Crystal, Symmetry, Method, Result
monoclinic K₂PrSbS₄, "P2₁, No. 4", "at 0 K, r2SCAN+rVV10", maximum r_ij^S 45.22 pm/V; highest clamped EO figure of merit n³r 741.8 pm/V; clamped n³r/ε in the optimal direction (ε parallel to the applied field) 25.48 pm/V
orthorhombic KCd₂AlTe₄, "Pmn2₁, No. 31", "at 0 K, r2SCAN", maximum r_ij^S 4.55 pm/V; highest clamped EO figure of merit n³r 73.9 pm/V; maximum clamped n³r/ε (ε along the applied field) 7.13 pm/V
monoclinic BaSr₆PbBe₄Ti₇O₂₆, "Cm, No. 8", "at 0 K, r2SCAN", maximum r_ij^S 44.90 pm/V; clamped n³r along the optimal direction 508.3 pm/V; maximum clamped n³r/ε (ε along the applied field) 8.86 pm/V
tetragonal Cu₂ZnTiS₄, "I-4, No. 82", "at 0 K, r2SCAN", maximum r_ij^S 6.79 pm/V; clamped n³r along the optimal direction 225.3 pm/V; maximum clamped n³r/ε (ε along the applied field) 16.63 pm/V
triclinic NaLaSn₂(P₂S₆)₂, "P1, No. 1", "at 0 K, r2SCAN", maximum r_ij^S 23.58 pm/V; clamped n³r along the optimal direction 364.2 pm/V; maximum clamped n³r/ε (ε along the applied field) 14.08 pm/V
triclinic ordered Sr₀.₂₅Ca₀.₇₅SbS₂F, "P1, No. 1", "at 0 K, r2SCAN+rVV10", maximum r_ij^S 1.79 pm/V; highest clamped EO figure of merit n³r 26.2 pm/V; clamped n³r/ε in the optimal direction (ε parallel to the applied field) 1.78 pm/V
triclinic BaSr₂CaSnSeS₄, "P1, No. 1", "at 0 K, r2SCAN+rVV10", maximum r_ij^S 37.09 pm/V; clamped n³r along the optimal direction 724.8 pm/V; maximum clamped n³r/ε (ε along the applied field) 36.61 pm/V
rhombohedral NaBaTiTaO₆, "R3m, No. 160", "at 0 K, r2SCAN+rVV10", maximum r_ij^S 80.30 pm/V; clamped n³r along the optimal direction 935.8 pm/V; maximum clamped n³r/ε (ε along the applied field) 8.20 pm/V